DD-PBE0 on HSE06 geometries predicts that the $\mathrm{C_{Al}}$–$\mathrm{Ge_{Al}}$ complex in α-Al$_{2}$O$_{3}$ (charge -1, spin 1/2, about C3 symmetry, nucleus: Al with 6 O at 1.84 to 1.98 Å, 3.1 Å from the atom with the most spin, mean of 3 alike) (remark: this charge is never the stable one) has a ²⁷Al quadrupolar coupling constant of 3.95 MHz and a site spin magnetisation (Voronoi-cell integration) of 0.001 electrons.